Calculated properties

| Compound | Space group | System | Functional | Remark | Ratio of step energies (this one's per length to that of the B step (close-packed, with a triangular microfacet)) | Step formation energy per length (extrapolated to an isolated step from terraces 5.5 to 13.8 Å wide) [meV/Å] |
|---|---|---|---|---|---|---|
| cubic platinum | Fm-3m, #225 | open step along [11-2] on the (111) surface, single-layer height, without reconstruction | LDA on rescaled PBEsol geometries | the same calculation in r2SCAN+rVV10 missed its lab check | 1.43 | 152.3 |